r2SCAN + spin-orbit coupling run on barium silicide (P6/mmm), r2SCAN structure (remark: the lattice has imaginary phonons at 295 K in one or more functionals) finished: a-axis ρ₀λ figure of merit in the constant-mean-free-path approximation = 9.31 ×10⁻¹⁶ Ω m², c-axis ρ₀λ figure of merit in the constant-mean-free-path approximation = 35.3 ×10⁻¹⁶ Ω m², ρλ product (constant mean free path, from the direction-averaged conductivity) = 12.3 ×10⁻¹⁶ Ω m²
r2SCAN meta-GGA run on Cs₅Cd₂Tl₁₁ (Amm2), r2SCAN structure, axes a < c < b finished: a-axis ρ₀λ figure of merit in the constant-mean-free-path approximation = 23.8 ×10⁻¹⁶ Ω m², ρλ along the b axis at constant λ = 295 ×10⁻¹⁶ Ω m², c-axis ρ₀λ figure of merit in the constant-mean-free-path approximation = 446 ×10⁻¹⁶ Ω m², ρλ product (constant mean free path, from the direction-averaged conductivity) = 62.9 ×10⁻¹⁶ Ω m²
r2SCAN meta-GGA run on YCuP₂ (P4/nmm), r2SCAN structure finished: a-axis ρ₀λ figure of merit in the constant-mean-free-path approximation = 13.2 ×10⁻¹⁶ Ω m², c-axis ρ₀λ figure of merit in the constant-mean-free-path approximation = 305 ×10⁻¹⁶ Ω m², ρλ product (constant mean free path, from the direction-averaged conductivity) = 19.4 ×10⁻¹⁶ Ω m²
r2SCAN meta-GGA run on La₃Pd₄Si₄ (Immm), r2SCAN structure, axes a < b < c finished: a-axis ρ₀λ figure of merit in the constant-mean-free-path approximation = 12.9 ×10⁻¹⁶ Ω m², ρλ along the b axis at constant λ = 15.7 ×10⁻¹⁶ Ω m², c-axis ρ₀λ figure of merit in the constant-mean-free-path approximation = 27.3 ×10⁻¹⁶ Ω m², ρλ product (constant mean free path, from the direction-averaged conductivity) = 16.9 ×10⁻¹⁶ Ω m²
HSE06 hybrid DFT run on ZrPd₂ (I4/mmm), r2SCAN structure (remark: the lattice has imaginary phonons at 295 K in one or more functionals) finished: a-axis ρ₀λ figure of merit in the constant-mean-free-path approximation = 10.8 ×10⁻¹⁶ Ω m², c-axis ρ₀λ figure of merit in the constant-mean-free-path approximation = 22.9 ×10⁻¹⁶ Ω m², ρλ product (constant mean free path, from the direction-averaged conductivity) = 13.1 ×10⁻¹⁶ Ω m²
HSE06 hybrid DFT run on iridium ditelluride (P3̄m1), r2SCAN structure (remark: without dispersion, so weakly bound layers or chains may lie too far apart) finished: a-axis ρ₀λ figure of merit in the constant-mean-free-path approximation = 12.0 ×10⁻¹⁶ Ω m², c-axis ρ₀λ figure of merit in the constant-mean-free-path approximation = 25.1 ×10⁻¹⁶ Ω m², ρλ product (constant mean free path, from the direction-averaged conductivity) = 14.6 ×10⁻¹⁶ Ω m²
HSE06 hybrid DFT run on hexagonal dipalladium silicide (remark: not checked against measurements) finished: a-axis ρ₀λ figure of merit in the constant-mean-free-path approximation = 22.9 ×10⁻¹⁶ Ω m², c-axis ρ₀λ figure of merit in the constant-mean-free-path approximation = 14.2 ×10⁻¹⁶ Ω m², orientation-averaged ρ₀λ figure of merit in the constant-mean-free-path approximation = 19.0 ×10⁻¹⁶ Ω m²
LAK run on BaPtSi (P213), r2SCAN structure finished: ρλ at constant λ = 42.9 ×10⁻¹⁶ Ω m²
r2SCAN + spin-orbit coupling run on LaCoGe₃ (I4mm), r2SCAN structure finished: a-axis ρ₀λ figure of merit in the constant-mean-free-path approximation = 23.1 ×10⁻¹⁶ Ω m², c-axis ρ₀λ figure of merit in the constant-mean-free-path approximation = 17.7 ×10⁻¹⁶ Ω m², ρλ product (constant mean free path, from the direction-averaged conductivity) = 21.0 ×10⁻¹⁶ Ω m²
GGA-PBEsol run on Cu₂Al₃ (P3̄m1) (remark: not checked against measurements) finished: a-axis ρ₀λ figure of merit in the constant-mean-free-path approximation = 12.6 ×10⁻¹⁶ Ω m², c-axis ρ₀λ figure of merit in the constant-mean-free-path approximation = 14.4 ×10⁻¹⁶ Ω m², orientation-averaged ρ₀λ figure of merit in the constant-mean-free-path approximation = 13.2 ×10⁻¹⁶ Ω m²
GGA-PBEsol run on theta-CuGa2 (P4/mmm) (remark: not checked against measurements) finished: a-axis ρ₀λ figure of merit in the constant-mean-free-path approximation = 8.78 ×10⁻¹⁶ Ω m², c-axis ρ₀λ figure of merit in the constant-mean-free-path approximation = 12.0 ×10⁻¹⁶ Ω m², orientation-averaged ρ₀λ figure of merit in the constant-mean-free-path approximation = 9.65 ×10⁻¹⁶ Ω m²
HSE06 hybrid DFT run on KCu₄Se₃ (P4/mmm), r2SCAN structure finished: a-axis ρ₀λ figure of merit in the constant-mean-free-path approximation = 24.1 ×10⁻¹⁶ Ω m², c-axis ρ₀λ figure of merit in the constant-mean-free-path approximation = 115 ×10⁻¹⁶ Ω m², ρλ product (constant mean free path, from the direction-averaged conductivity) = 32.7 ×10⁻¹⁶ Ω m²
GGA-PBEsol run on AuCu3-type YSn₃ (Pm3̄m), r2SCAN structure finished: ρλ at constant λ = 9.31 ×10⁻¹⁶ Ω m²
HSE06 hybrid DFT run on Pt₃Ga (P4/mbm), r2SCAN structure finished: a-axis ρ₀λ figure of merit in the constant-mean-free-path approximation = 13.3 ×10⁻¹⁶ Ω m², c-axis ρ₀λ figure of merit in the constant-mean-free-path approximation = 20.2 ×10⁻¹⁶ Ω m², ρλ product (constant mean free path, from the direction-averaged conductivity) = 15.0 ×10⁻¹⁶ Ω m²
GGA-PBEsol run on Ta₃Al₂C (P4₁32), r2SCAN structure finished: ρλ at constant λ = 36.0 ×10⁻¹⁶ Ω m²
HSE06 hybrid DFT run on LiSn (P2/m), r2SCAN structure, axes b < a < c finished: ρλ product (constant mean free path, from the direction-averaged conductivity) = 13.5 ×10⁻¹⁶ Ω m²
GGA-PBEsol run on fluorite-type cobalt disilicide (Fm3̄m) (remark: not checked against measurements) finished: ρλ at constant λ = 9.22 ×10⁻¹⁶ Ω m²
r2SCAN meta-GGA run on LiSrGe₂ (Pnma), r2SCAN structure, axes b < a < c finished: a-axis ρ₀λ figure of merit in the constant-mean-free-path approximation = 25.1 ×10⁻¹⁶ Ω m², ρλ along the b axis at constant λ = 22.0 ×10⁻¹⁶ Ω m², c-axis ρ₀λ figure of merit in the constant-mean-free-path approximation = 115 ×10⁻¹⁶ Ω m², ρλ product (constant mean free path, from the direction-averaged conductivity) = 31.9 ×10⁻¹⁶ Ω m²
r2SCAN meta-GGA run on YRuSi (Pnma), r2SCAN structure, axes b < a < c finished: a-axis ρ₀λ figure of merit in the constant-mean-free-path approximation = 30.5 ×10⁻¹⁶ Ω m², ρλ along the b axis at constant λ = 11.6 ×10⁻¹⁶ Ω m², c-axis ρ₀λ figure of merit in the constant-mean-free-path approximation = 16.7 ×10⁻¹⁶ Ω m², ρλ product (constant mean free path, from the direction-averaged conductivity) = 16.8 ×10⁻¹⁶ Ω m²
HSE06 hybrid DFT run on YAl₂Si₂ (P3̄m1), r2SCAN structure finished: a-axis ρ₀λ figure of merit in the constant-mean-free-path approximation = 12.5 ×10⁻¹⁶ Ω m², c-axis ρ₀λ figure of merit in the constant-mean-free-path approximation = 106 ×10⁻¹⁶ Ω m², ρλ product (constant mean free path, from the direction-averaged conductivity) = 17.7 ×10⁻¹⁶ Ω m²
LAK run on Ca₅Pt₂ (C2/c), r2SCAN structure, axes b < c < a finished: ρλ product (constant mean free path, from the direction-averaged conductivity) = 27.9 ×10⁻¹⁶ Ω m²
GGA-PBEsol run on LaRuSi (P4/nmm), r2SCAN structure finished: a-axis ρ₀λ figure of merit in the constant-mean-free-path approximation = 17.7 ×10⁻¹⁶ Ω m², c-axis ρ₀λ figure of merit in the constant-mean-free-path approximation = 12.3 ×10⁻¹⁶ Ω m², ρλ product (constant mean free path, from the direction-averaged conductivity) = 15.4 ×10⁻¹⁶ Ω m²
r2SCAN meta-GGA run on eta-AuSn4 (Ccce), r2SCAN structure, axes c < a < b finished: a-axis ρ₀λ figure of merit in the constant-mean-free-path approximation = 12.9 ×10⁻¹⁶ Ω m², ρλ along the b axis at constant λ = 15.0 ×10⁻¹⁶ Ω m², c-axis ρ₀λ figure of merit in the constant-mean-free-path approximation = 15.3 ×10⁻¹⁶ Ω m², ρλ product (constant mean free path, from the direction-averaged conductivity) = 14.3 ×10⁻¹⁶ Ω m²
LAK run on Al₂NiSc (Cmcm), r2SCAN structure, axes a < c < b finished: a-axis ρ₀λ figure of merit in the constant-mean-free-path approximation = 11.7 ×10⁻¹⁶ Ω m², ρλ along the b axis at constant λ = 16.3 ×10⁻¹⁶ Ω m², c-axis ρ₀λ figure of merit in the constant-mean-free-path approximation = 24.1 ×10⁻¹⁶ Ω m², ρλ product (constant mean free path, from the direction-averaged conductivity) = 15.9 ×10⁻¹⁶ Ω m²